DFT results

Compound  Space group  Theory  Energy of formation [eV per atom]  lab value
Ta<sub>5</sub>W<sub>5</sub>Mo<sub>2</sub>  #123  r2SCAN  -0.1  -
Y2Co2Al  Immm  vdW-DF-cx  -0.4  -
Cu16Cd7NiSn8Te16S16  Fmm2  r2SCAN+rVV10  -0.3  -
CsHgScTe3  Cmcm  r2SCAN+rVV10  -1.1  -
Cr<sub>2</sub>Rh<sub>2</sub>N  #166  r2SCAN+rVV10  -0.3  -
Li<sub>4</sub>Cu<sub>3</sub>Mn<sub>3</sub>Sn<sub>2</sub>O<sub>16</sub>  #8  r2SCAN+U  -1.7  -
B35 CoSn  -  r2SCAN+rVV10  0.0  formation enthalpy -7 kcal/mol, or -0.152 eV/atom (298 K)
KLiS  #194  r2SCAN  -1.4  -
Rb<sub>2</sub>AgVS<sub>4</sub>  #70  r2SCAN+rVV10  -1.1  -
GaSnO(BO<sub>3</sub>)  #62  r2SCAN  -2.1  -
Ba23Sr8VO32  P4/mmm  r2SCAN0  -2.7  -
Pd5Ge2  C2/c  r2SCAN  -0.4  -